crystal	space group	system	method	remark	result
delafossite CuInO2	R-3m	Pd substituting for In, 1 in 7	r2SCAN0	doubtful: the run may have ended in a false, metastable or unconverged electronic or spin state	calculated widest gap near the Fermi level 1.636 eV; calculated gap between filled and empty levels 0.000 eV; largest spin moment on one atom 1.024 μB
orthorhombic PZO	-	Pb-site Ga (8-fold site), 1 out of 8	r2SCANh	-	calculated widest gap near the Fermi level 1.909 eV; calculated gap between filled and empty levels 1.909 eV; net spin moment of the cell 1 μB; largest spin moment on one atom 0.188 μB
CsLaTe₂	R-3m	neutral Cs vacancy defect, cell size N_atoms = 28	HSE06	doubtful: the run may have ended in a false, metastable or unconverged electronic or spin state	calculated widest gap near the Fermi level 2.399 eV
Cu₂ZrSTe₂	P-1	-	PBEsol0	-	calculated widest gap near the Fermi level 1.379 eV; calculated gap between filled and empty levels 1.379 eV